Simulation summary

Calculations on gaseous Si(OMe)3(O2CH) (name: (formato)trimethoxysilane) with PBE0-D3(BJ)//ωB97X-D3(BJ) (remark: not checked against measurements; the ion is at best metastable) yield an adiabatic electron affinity of -0.30 eV and an anion vertical detachment energy of 2.09 eV.
Calculations on an O atom (neighbours In at 2.11 Å (which has 6 O), In at 2.12 Å (6 O), In at 2.14 Å (5 O), In at 2.32 Å (6 O); 3.54 Å from the defect) at an O vacancy (charge +2; the missing O was bonded to 3 In; nearest metals In at 1.9 Å, In at 2.2 Å, In at 2.6 Å, In at 3.5 Å and In at 3.7 Å) in a-In–Ga–Zn–O with cation ratio In:Ga:Zn = 10:1:1 (1 eV broadening, energy scale calibrated to ZnO's measured peak) with r2SCAN with a full core hole (remark: such values missed their lab check; a learned potential made the glass; the structure isn't a minimum in HSE06; includes a lasting rearrangement of the glass) yield an onset of the O K-edge absorption (where the cross-section reaches 0.25 Mb) of 531.75 eV, a centroid of the O K-edge absorption (over 528 to 548 eV) of 538.40 eV, a peak energy of the O K-edge absorption (1st of 2 peaks) of 533.7 eV and a peak energy of the O K-edge absorption (2nd of 2 peaks) of 538.7 eV.
Calculations on the aqueous cleavage of the Si-Si bond of SiH2-SiH2 in the ring SiH2(SiH2)3 (a cluster model of amorphous silicon) by F⁻ (3 further explicit waters, etchant at 1 mol/L, associative path) with ωB97M-V/SMD//B3LYP-D4 (remark: this method missed its lab check) yield an electronic energy of the fourth transition state relative to the separated reactants (H transfer) of -5.8 kJ/mol and an electronic energy of the product complex relative to the separated reactants of -137.1 kJ/mol.
With harmonic transition-state theory on optB88-vdW//rev-vdW-DF2, we obtain for the MoCl* + H* → Mo* + HCl* step on the Si-terminated (112) facet of tetragonal MoSi2 (remark: the same calculation in rev-vdW-DF2 missed its lab check on barriers; no saddle was found on the path) a log10 of the forward rate constant in s⁻¹ (200 °C, per site at unit coverages) of -11.7, a log10 of the forward rate constant in s⁻¹ (300 °C, per site at unit coverages) of -7.1, a log10 of the forward rate constant in s⁻¹ (400 °C, per site at unit coverages) of -3.9 and a log10 of the backward rate constant in s⁻¹ (300 °C, per site at unit coverages) of 13.1.
Calculations on a C atom (bonded to H and 2 N; C-N 1.32 to 1.34 Å) of intact adsorbed 1,2,4-triazole on bare Cu(111) (coverage 1.14 per nm²) with PBEsol ΔSCF on r2SCAN+rVV10 geometries (remark: its lab check passed, but had no case like this; a charge-transfer final state, so the main line may lie higher) yield a core-level C 1s binding energy (from the Fermi level, calibrated to one measured line) of 286.49 eV.
Calculations on one H2O molecule in amorphous carbon-doped silicon oxide (SiCOH) with a methyl/Si molar ratio of two thirds (represented by Si27C18O45H54) (at one cell's lowest site, centred 2.75 Å from the nearest atom of the undisturbed glass, closest contact H to O 2.10 Å, at rest) with r2SCAN+rVV10 (remark: the glass is a bond-switching model) yield a Bader charge of the molecule of -0.01 e, a longest bond length in the molecule of 0.972 Å, a largest displacement of an atom of the glass of 0.21 Å and a strain energy of the glass of 0.03 eV.
Calculations on an adlayer of atomic Si on Si-terminated MnP-type RhSi(011) (axes b < a < c) (1.58 nm² cell) with optB88-vdW//rev-vdW-DF2 (remark: not checked against measurements) yield a mean formation energy per adsorbate (16.4 per nm², against SiH4(g) and H2(g)) of -0.13 eV and a mean formation energy per adsorbate (17.7 per nm², against SiH4(g) and H2(g)) of -0.07 eV.
With RPBE//r2SCAN+rVV10, we obtain for the reaction NH2* + H* → NH3(g) (recombinative desorption) at two neighbouring top atoms (Sc-NH2 and Ga-H) on (0001) surface of GaN, hydrogen-terminated away from the reaction site (H on three top atoms in four, 1.05 nm² cell) (remark: not checked against measurements; the surface rearranged as it relaxed) a reaction energy (to the separated products) of 2.19 eV, a reaction energy (to the adsorbed products, before desorption) of 1.15 eV and a desorption energy of the gaseous product of 1.04 eV.
With PBEsol ΔSCF on r2SCAN+rVV10 geometries, we obtain for a C atom (in C4F3; bonded to C, and to 2 Ru and Al of the surface) of reacted hexafluorobutadiene (split into 3 × F (on Al and Ru) and C4F3 (on Al and Ru)) on bare RuAl(110) (coverage 1.00 per nm²) (remark: not checked against measurements; other products may be lower) a core-level C 1s binding-energy shift (relative to C bonded to 2 F and C in gaseous C4F6, after adding the adsorbate-free surface's work function) of -7.62 eV.
Calculations on a free-standing (100)-cut membrane of rutile-structured GeO2 (P42/mnm) comprising 6 cationic layers (bare) with r2SCAN+rVV10 (remark: not checked against measurements; the k-mesh can miss a band edge) yield an ionisation energy (mean of both faces) of 8.76 eV, an electron affinity (mean of both faces) of 5.99 eV and a computed band gap (counting any surface states) of 2.8 eV.
With r2SCAN+rVV10, we obtain for a free-standing (101) film of 4 cation layers cut from anatase (I41/amd) TiO2 (2×1 cell, with 1 H2O taken up on each face per 39 Å² cell) (remark: not checked against measurements) a surface stress along the cell's 7.55 Å edge (positive if tensile) of 2.68 N/m, a surface stress perpendicular to the cell's 7.55 Å edge (positive if tensile) of 2.04 N/m and a magnitude of the shear surface stress along the cell's 7.55 Å edge of 0.01 N/m.
Calculations on imidazole adsorbed on Si0.5Ge0.5(100)-(2×1), with one H on each dimer atom (coverage 0.82 per nm², intact) with RPBE-D3//r2SCAN+rVV10 (remark: not checked against measurements; one random arrangement of the alloy) yield an adsorption energy (negative if bound) of -0.32 eV.
With LAK on r2SCAN geometries, we obtain for an O atom (bonded to 3 In and 1 Zn; 3.78 Å from the defect) at an O vacancy holding two H (charge 0; as two H on metals; the missing O was bonded to 2 In and 2 Zn; nearest metals In at 2.1 Å, Zn at 2.2 Å, Zn at 2.3 Å, In at 2.3 Å and Zn at 3.3 Å) in amorphous In-Zn-O with In:Zn = 2:1 (remark: such values missed their lab check; a learned potential made the glass) a quadrupole coupling C_Q of ¹⁷O of -2.91 MHz.
Calculations on the gas-phase dissociative electron attachment e⁻ + pyrrole → C4H4N (SMILES C1=C[N]C=C1) + H⁻ with B2GP-PLYP-D3(BJ)//ωB97X-D3(BJ) (remark: not checked against measurements) yield a thermochemical threshold energy at 0 K of 3.52 eV.
Calculations on interstitial O near the interface of amorphous HfO2 on amorphous In3GaZn2O8 (1.8 Å into the amorphous In3GaZn2O8 from interface 1, bonded to 1 Hf + 1 In + 1 O at charge +2, bonded to 2 Hf + 1 Zn at charge -2) with TASK (remark: one site in one model; shallow levels aren't counted; its depth differs with its charge) yield a stable charge with the Fermi level at the VBM of amorphous In3GaZn2O8 of 0.00 e and a stable charge with the Fermi level at the CBM of amorphous In3GaZn2O8 of -2 e.
Calculations on the reaction [C2H6N]* + Ru(tmm)(CO)3 → [C2H6N]Ru(tmm)(CO)2* + CO (Ru(tmm)(CO)3 = tricarbonyl(trimethylenemethane)ruthenium) at a full inhibitor layer of bis(dimethylamino)dimethylsilane (bound by SiMe2(NMe2)2 → SiC4H12N* + C2H6N*; 1.1 per nm²) on pristine TiN(100) (1.78 nm² cell) with rev-vdW-DF2//r2SCAN+rVV10 (remark: not checked against measurements; its electronic state is in doubt) yield a transition-state energy (relative to the separated reactants) of 1.05 eV and an activation barrier (from the adsorbed state) of 1.64 eV.
Calculations on the reaction MoCl5 → MoCl4* + Cl* (dissociative adsorption) on bare Nb(110) (1.23 nm² cell) with rev-vdW-DF2//r2SCAN+rVV10 (remark: not checked against measurements) yield an adsorption energy before reaction (negative if bound) of -7.99 eV and a reaction energy (from the separated reactants to the product, at the best site found) of -9.06 eV.
With HSE06, we obtain for polar orthorhombic (Pca21) HfO2 with In on 3.12% of the cation sites and Nb on 3.12% of the cation sites (stress-free, one quasi-random Hf30InNbO64 cell) (remark: not checked against measurements) a lattice constant a of 5.248 Å, a lattice constant b of 5.032 Å and a lattice constant c of 5.062 Å.
With TASK, we obtain for H_i point defect near the interface of a-SiO2 on a-InGaZnO4 (0.9 Å into the amorphous InGaZnO4 from interface 1, bonded to 1 O at charge +1, bonded to 2 Ga at charge -1) (remark: one site in one model; a metastable level in HSE06; the glass itself may hold the carrier; the same calculation in HSE06 missed its lab check) a transition level above valence band of amorphous InGaZnO4 (0/-1) of 0.73 eV.
With r²SCAN, we obtain for a Zn atom (neighbours O at 1.92, 1.93 and 1.98 Å; nearest metal Zn at 2.72 Å; 2.02 Å from the defect) at an O vacancy (charge +1; the missing O was bonded to 4 Zn; nearest metals Zn at 1.9 Å, Zn at 1.9 Å, Zn at 2.0 Å, Zn at 2.4 Å and Zn at 3.4 Å) in amorphous In-Zn-O with In:Zn = 1:2 (remark: a learned potential made the glass; it may ionize in a larger cell; this form is never the stable one in HSE06) a net s spin on the atom (in its PAW sphere) of 0.027 electrons, a net p spin on the atom (in its PAW sphere) of 0.031 electrons and a net d spin on the atom (in its PAW sphere) of 0.008 electrons.
With LAK on r2SCAN geometries, we obtain for an O atom (bonded to 2 In, 1 Ga and 1 Zn; 3.13 Å from the defect) at an O vacancy holding two H (charge 0; as two H on metals; the missing O was bonded to 1 In, 1 Ga and 1 Zn; nearest metals Zn at 1.5 Å, Ga at 2.0 Å, In at 2.2 Å, Ga at 2.8 Å and Zn at 3.7 Å) in amorphous In-Ga-Zn oxide (In:Ga:Zn = 2:1:1) (remark: such values missed their lab check; a learned potential made the glass) a quadrupole coupling C_Q of ¹⁷O of 2.46 MHz.
With ωB97X-D3(BJ), we obtain for gaseous MgF2 (name: magnesium difluoride) a harmonic wavenumber (mode 1 of 4 in ascending order) of 165 cm-1, a harmonic wavenumber (mode 2 of 4 in ascending order) of 167 cm-1, a harmonic wavenumber (mode 3 of 4 in ascending order) of 562 cm-1 and a harmonic wavenumber (mode 4 of 4 in ascending order) of 876 cm-1.
With one-shot HSE06 on r2SCAN+rVV10 orbitals and geometries, we obtain for a free-standing (001) slab of monoclinic (P21/c) Hf0.5Zr0.5O2 with 6 cation layers (Hf and Zr in alternate planes, with 1 × (O replaced by NH) on each face per 27 Å² cell) (remark: not checked against measurements; sensitive to the arrangement of H; the k-mesh can miss a band edge) an ionisation energy (face with the higher vacuum level) of 6.12 eV, an ionisation energy (face with the lower vacuum level) of 5.99 eV, an electron affinity (face with the higher vacuum level) of 2.10 eV, an electron affinity (face with the lower vacuum level) of 1.97 eV and a computed band gap (counting any surface states) of 4.0 eV.
With r2SCAN with semicore states, we obtain for an O atom (bonded to 1 In and 2 Ga at 1.85 to 2.17 Å) in amorphous InGaZnO4 of low density (5.24 g/cm³) (defect-free, quenched sample 5) (remark: such values missed their lab check; a learned potential made the glass) a quadrupole coupling C_Q of ¹⁷O of 4.07 MHz.